Compound; Functional; Remark; Harmonic vibrational heat capacity per unit mass at 500 K [kJ/(kg K)]; Harmonic vibrational heat capacity per unit mass at 600 K [kJ/(kg K)]
melt-quenched amorphous (Al2O3)0.418(TiO2)0.411(HfO2)0.17; r2SCAN+rVV10; a learned potential made the glass; 0.733; 0.767
amorphous Si74Al26 oxide; r2SCAN+rVV10; "a learned potential made the glass; the cells have voids"; 0.980; 1.04